{"formula": "isolated slab of 5 cation layers cleaved from bulk Fm-3m fluorite CeO2 parallel to (111)", "case": "with 1 × (O replaced by 2 F) on each face per 51 Å² cell", "xc": "r2SCAN+rVV10", "remark": "not checked against measurements", "surface energy σ (mean of both faces, relative to the crystal and free HF and H2O at 0 K) [J m⁻²]": 0.5, "energy relative to the bulk cubic (fluorite, Fm-3m) phase and free HF and H2O at 0 K [meV per cation]": 167.1, "ΔE per O → 2 F exchange vs. the bare slab (HF in, H2O out, negative if favorable) [eV]": -1.689, "abs(E_vac(top face) − E_vac(bottom face)) [eV]": 0.00, "change in ionization potential relative to the bare film (from the bulk VBM, averaged over both surfaces) [eV]": 1.16}